Simulation summary

| formula | case | functional | remark | energy of reaction of ½Cl₂ with the oxygen vacancy of charge 0 to give a filled site of charge +1 (Fermi level at the bottom of the conduction band, negative if energetically favourable) [eV] | energy of reaction of ½Cl₂ with the oxygen vacancy of charge +2 to give a filled site of charge +1 (Fermi level at the bottom of the conduction band, negative if energetically favourable) [eV] |
|---|---|---|---|---|---|
| Cl on O's site in amorphous InGaZnO4 | at an O site originally bonded to Ga at 1.86 Å, Zn at 1.97 Å, In at 2.21 Å | DFT (r2SCAN) | a learned potential made the glass; not checked against measurements; one site in one model | -2.12 | -1.92 |